DFT results

r2SCAN gives MgSiO3 (magnesium metasilicate) (C2/m) a ΔEf of -2.99 eV per atom. In the lab, MgSiO3 (enstatite, Pbca) shows a formation enthalpy of -1545.1 kJ/mol (298 K).
r2SCAN gives Na2MgMn2P2H2 (I4/mmm) a ΔEf of -0.57 eV per atom.
r²SCAN+rVV10 gives ordered Bi2Te0.5S2.5 (Pmn21) a ΔEf of -0.39 eV per atom.
r2SCAN predicts that CuGe2O5 (Pnnm) has a ΔEf of -1.43 eV per atom.
r2SCAN gives barium manganese oxide (BaMnO2) (C2/c) a ΔEf of -2.40 eV per atom.
r2SCAN gives YPdPt6Al4 intermetallic (I4/mmm) a ΔEf of -1.08 eV per atom.
r²SCAN+rVV10 predicts that copper magnesium aluminum telluride (CuMgAlTe3) (P21) has a ΔEf of -0.58 eV per atom.
r2SCAN predicts that beryllium iridium oxide (Be2IrO4) (I-42d) has a ΔEf of -1.78 eV per atom.
r²SCAN+rVV10 predicts that ordered Hf0.5Zr0.5O2 (Cmmm) has a ΔEf of -3.77 eV per atom.
r2SCAN predicts that magnesium gallium tungsten nitride (Mg2GaWN4) (P-1) (without spin polarization) has a ΔEf of -0.72 eV per atom.
r2SCAN gives calcium cadmium oxide (CaCdO2) (P4/mmm) a ΔEf of -2.26 eV per atom.
r2SCAN predicts that ZnWSiN4 (R-3) has a ΔEf of -0.60 eV per atom.
r²SCAN+rVV10 predicts that manganese copper zinc phosphide (MnCuZnP2) (Pnma) has a ΔEf of -0.26 eV per atom.
r2SCAN predicts that manganese cobalt iridium boride (MnCo8Ir3B4) (Pm) has a ΔEf of -0.17 eV per atom.
r²SCAN+rVV10 gives bismuth molybdenum oxide (BiMoO4) (P21/c) a ΔEf of -1.85 eV per atom.
r2SCAN predicts that strontium manganese oxide (Sr5MnO6) (Pca21) has a ΔEf of -2.74 eV per atom.
r2SCAN predicts that Mo2N (dimolybdenum nitride) (Fd-3m) has a ΔEf of -0.28 eV per atom. In experiments on Mo2N (phase not stated), the formation enthalpy is -19.5 kcal/mol (298 K).
r²SCAN+rVV10 predicts that AuSbO (P21/m) has a ΔEf of -0.76 eV per atom.
r2SCAN gives rubidium beryllium antimonide (RbBeSb) (P63/mmc) a ΔEf of -0.19 eV per atom.
r2SCAN gives Zn2InO4 (P-1) a ΔEf of -1.52 eV per atom.
r²SCAN+rVV10 predicts that Mg2CrBi (Pmma) has a ΔEf of -0.11 eV per atom.
r2SCAN gives cobalt palladium oxide (Co3Pd2O7) (P3) a ΔEf of -0.96 eV per atom.
r2SCAN gives PtCrO4 (I41md) a ΔEf of -1.41 eV per atom.
r2SCAN predicts that Cs2ZrMoO6 (Fm-3m) has a ΔEf of -2.41 eV per atom.
r2SCAN predicts that gallium molybdenum oxide (GaMoO2) (P21/m) has a ΔEf of -1.61 eV per atom.
r²SCAN+U gives SrMnO2(SO4) (P-1) a ΔEf of -2.21 eV per atom.
r2SCAN gives hafnium manganese cobalt silicide (HfMn3Co8Si4) (Pm-3m) a ΔEf of -0.49 eV per atom.
r²SCAN+rVV10 gives CdSn2As2 (I41/amd) a ΔEf of -0.09 eV per atom.
r²SCAN+rVV10 gives Ga2AlSbTe6 (P1) a ΔEf of -0.33 eV per atom.
r2SCAN predicts that LaAg5In2 intermetallic (Pnma) has a ΔEf of -0.20 eV per atom.
r2SCAN gives LaV3SiBi (Pmm2) a ΔEf of -0.59 eV per atom.
r2SCAN gives Tc4GeAs3 (R3) (without spin polarization) a ΔEf of -0.18 eV per atom.